Calculated properties

r²SCAN predicts that In$_\text{i}$ diffusion in zircon-type ZrSiO$_4$ (path: the lowest for long-range travel along one line, charge +1) (remark: not checked against measurements) has a migration barrier of 0.18 eV, a migration volume (positive if pressure raises the barrier) of 0.2 Å³, a slope of the migration barrier with tensile biaxial strain in the (001) plane of -1 meV/% and a slope of the migration barrier with tensile strain under uniaxial stress along [100] of 0 meV/%. r²SCAN gives diffusion of the interstitial C in bulk fluorite NiSi2 (remark: not checked against measurements) a migration barrier of 0.57 eV. GGA-PBEsol gives diffusion of the pair of substitutional Sn and a vacancy on Si sites along the (131) twin boundary in C54 TiSi2 (in the a<b<c setting) (remark: not checked against measurements) a migration barrier (along [10-1]) of 1.55 eV, a migration barrier (in the plane, perpendicular to [10-1]) of 2.03 eV, a migration barrier in the easiest direction minus the bulk's of 0.62 eV and a migration barrier in the easiest direction minus the bulk's, plus the segregation energy of -0.88 eV. r²SCAN gives Pd diffusing by the vacancy mechanism in orthorhombic ZrSi$_2$ (zirconium disilicide) in Cmcm (on Zr's site, paired with a Zr vacancy, axes c < a < b) (remark: not checked against measurements; activation energies built on it missed their lab check) a migration barrier (along [100]) of 3.38 eV, a upper bound on the migration barrier (within the (010) plane) of 3.67 eV and a top of the highest hop in which the guest moves (above the lowest guest-vacancy pair) of 3.38 eV. r²SCAN gives diffusion of the pair of substitutional Al and a vacancy on Si sites along the (110) twin boundary in MnP-type NiSi (remark: not checked against measurements) a migration barrier (along [001]) of 1.76 eV, a migration barrier (along [1-10]) of 1.76 eV, a migration barrier in the easiest direction minus the bulk's of 0.31 eV and a migration barrier in the easiest direction minus the bulk's, plus the segregation energy of -0.62 eV. r²SCAN predicts that Cu$_\text{i}$ diffusion in hexagonal NbSi$_2$ (niobium disilicide) in P6$_2$22 (remark: not checked against measurements) has a migration barrier (along [100]) of 1.55 eV, a migration barrier (in all three dimensions) of 1.81 eV and a solution energy at the highest saddle (against bulk Cu) of 3.64 eV. RPBE on r2SCAN geometries gives Y migration by the vacancy mechanism in Ru in P63/mmc (on Ru's site, paired with a vacancy of Ru) (remark: not checked against measurements) a migration barrier (within the (001) plane) of 2.16 eV, a upper bound on the migration barrier (in all three dimensions) of 2.18 eV and a solute-vacancy binding energy (positive if they attract) of 0.88 eV. PBEsol on r2SCAN geometries predicts that Zr diffusing by the vacancy mechanism in hexagonal Ti$_5$Si$_3$ (pentatitanium trisilicide) in P6$_3$/mcm (substitutional on the Ti site, paired with V_Ti) (remark: not checked against measurements; a structure wasn't relaxed in its final electronic state; activation energies built on it missed their lab check) has a migration barrier (along [001]) of 2.90 eV, a upper bound on the migration barrier (in all three dimensions) of 3.72 eV and a top of the highest hop in which the guest moves (above the lowest guest-vacancy pair) of 2.63 eV. r²SCAN gives Ga diffusing by the vacancy mechanism in hexagonal VN (vanadium nitride) in P$\bar{6}$m2 (substitutional on the N site, paired with V_N) (remark: not checked against measurements; a structure wasn't relaxed in its final electronic state; an upper bound; activation energies built on it missed their lab check) a migration barrier (within the (001) plane) of 3.39 eV, a upper bound on the migration barrier (in all three dimensions) of 4.40 eV and a top of the highest hop in which the guest moves (above the lowest guest-vacancy pair) of 1.02 eV. r²SCAN gives Pd diffusing by the vacancy mechanism in hexagonal WC (tungsten carbide) in P$\bar{6}$m2 (substitutional on the C site, paired with V_C) (remark: not checked against measurements; an upper bound; activation energies built on it missed their lab check) a migration barrier (within the (001) plane) of 3.86 eV, a upper bound on the migration barrier (in all three dimensions) of 5.14 eV and a top of the highest hop in which the guest moves (above the lowest guest-vacancy pair) of 1.42 eV. RPBE on r2SCAN geometries predicts that Co diffusing by the vacancy mechanism in cubic Mo$_3$Al in Pm$\bar{3}$n (substitutional on the Mo site, paired with V_Mo) (remark: not checked against measurements; an upper bound; activation energies built on it missed their lab check) has a migration barrier (along [001]) of 2.76 eV, a upper bound on the migration barrier (in all three dimensions) of 2.90 eV and a top of the highest hop in which the guest moves (above the lowest guest-vacancy pair) of 2.08 eV. RPBE predicts that diffusion of the pair of substitutional S and a vacancy on Al sites along the (112)[1-10] symmetric tilt grain boundary in θ-CuAl2 (remark: not checked against measurements; the defect's lowest form includes an antisite, and might come apart; a path might leave an antisite behind; a lower path may exist) has a migration barrier (along [1-10]) of 1.24 eV, a migration barrier (along [11-1]) of 1.24 eV, a migration barrier in the easiest direction minus the bulk's of 0.44 eV and a migration barrier in the easiest direction minus the bulk's, plus the segregation energy of -0.55 eV. RPBE on r2SCAN geometries predicts that Ir diffusing by the vacancy mechanism in cubic NbC (niobium carbide) in Fm$\bar{3}$m (substitutional on the Nb site, paired with V_Nb) (remark: not checked against measurements; the ideal crystal is unstable in this method; activation energies built on it missed their lab check) has a migration barrier (in all three dimensions) of 3.97 eV and a top of the highest hop in which the guest moves (above the lowest guest-vacancy pair) of 2.09 eV. optB86b-vdW on r2SCAN geometries predicts that Mg migration by the interstitial mechanism in RhSi in Pnma (axes b < a < c) (remark: not checked against measurements) has a migration barrier (along [010]) of 0.55 eV, a migration barrier (within the (100) plane) of 0.88 eV, a migration barrier (in all three dimensions) of 1.70 eV, a solution energy at the highest saddle (against bulk Mg) of 3.31 eV, an energy of the true interstitial above the lowest form, where it takes a host atom's site of 0.09 eV and a migration barrier as a true interstitial, never resting on a host atom's site of 0.79 eV. optB86b-vdW on r2SCAN geometries predicts that Be migration by the vacancy mechanism in NbAl3 in I4/mmm (on Al's site, paired with a vacancy of Al) (remark: not checked against measurements; activation energies built on it missed their lab check) has a migration barrier (within the (001) plane) of 1.12 eV, a upper bound on the migration barrier (in all three dimensions) of 1.12 eV and a top of the highest hop in which the guest moves (above the lowest guest-vacancy pair) of 1.12 eV. HSE predicts that Mo$_\text{i}$ diffusion in rutile germanium dioxide in P4$_2$/mnm (path: the lowest for long-range travel along one line, charge +2) (remark: not checked against measurements) has a migration barrier of 1.89 eV.